Simulation summary

At the rSCAN level, tetragonal Mg3BN3 (No. 123) (ε_biax = +1% in the (001) plane) shows a theoretical band gap of 0.7 eV.
At the HSE06+D3(BJ) level, 1T-HfS2 (No. 164) (+3% strain along the [1-100] axis, no transverse cell relaxation) shows a theoretical band gap of 1.9 eV. Experimentally, unstrained HfS2 (P-3m1) has a band gap of 1.9 eV.
According to GW (G0W0 from r2SCAN), 2H-YCuO2 (No. 194) (ε_biax = -0.5% in the (0001) plane) has a theoretical band gap of 3.7 eV. In experiments on unstrained YCuO2 (phase not stated), the optical gap is 3.5 eV.
According to rSCAN, orthorhombic TaZrC2 (No. 59) has a theoretical band gap of 0.0 eV.
At the DFT-PBEsol level, V3Mo3Ge2 (R32) shows a theoretical band gap of 0.0 eV.
According to DFT-HSE06, rhombohedral Ca2CdSeO6 (No. 146) (at the lattice parameters of Ca2CdTeO6) has a theoretical band gap of 2.7 eV.
According to r2SCAN+rVV10, cubic LiCu2Si (No. 225) has a theoretical band gap of 0.0 eV.
At the HISS level, tetragonal ordered GaP0.75Sb0.25 (No. 121) (at the lattice parameters of In4P3Sb) shows a theoretical band gap of 0.5 eV.
According to DFT-HSE06, tetragonal HfAu (No. 129) has a theoretical band gap of 0.0 eV.
According to DFT-PBEsol, hexagonal PbGe (No. 186) has a theoretical band gap of 0.0 eV.
According to DFT-HSE06, Sc2AlN3 (Immm) (-1% uniaxial strain along [001]) has a theoretical band gap of 1.6 eV.
According to HSE12s, trigonal ordered W0.5Mo0.5S1.5Te0.5 (No. 156) has a theoretical band gap of 0.3 eV.
At the DFT-HSE06 level, monoclinic ordered Sn0.5Ge0.5S0.5Se0.5 (No. 8) shows a theoretical band gap of 0.5 eV.
According to DFT-PBEsol, monoclinic CaSnP2O8 (No. 12) has a theoretical band gap of 3.5 eV.
At the RS-DDH level, trigonal TiSi2C3 (No. 156) shows a theoretical band gap of 1.8 eV.
According to GW (G0W0 from r2SCAN), monoclinic CaMnBr4Cl2 (No. 5) has a theoretical band gap of 2.3 eV.
According to DFT-HSE06, tetragonal CaHgF4 (No. 123) has a theoretical band gap of 4.2 eV.
At the HISS level, ZrZnIn (P63/mmc) shows a theoretical band gap of 0.0 eV.
According to DFT (LDA), tetragonal FeIr3 (No. 123) (ε_biax = +1.2% in the (110) plane) has a theoretical band gap of 0.0 eV.
At the LAK level, hexagonal AuCuGa2O4 (No. 187) shows a theoretical band gap of 0.8 eV.
At the mBEEF level, NaIr3B (P6/mmm) shows a theoretical band gap of 0.0 eV.
According to QSGW, trigonal NaLiSnF6 (No. 149) (at the lattice parameters of NaLiTiF6) has a theoretical band gap of 11.9 eV.
According to SOGGA11-X, hexagonal ordered NaBeP0.5As0.5 (No. 187) has a theoretical band gap of 3.6 eV.
According to DFT-PBEsol, monoclinic YCdIn2 (No. 12) has a theoretical band gap of 0.0 eV.